Q: What does r2SCAN meta-GGA give for interstitial C at the threading edge (a-type) dislocation in SiC (P63mc) (4H polytype, Burgers vector 1/3⟨11-20⟩, line along [0001], glide plane (1-100), lowest core structure found, one defect per 10.1 Å of line)?
A: The distance of its best site from the core's centre (charge 0) is 0.3 Å and the excess Voronoi volume of its best site in the clean core (charge 0) is 20.2 %.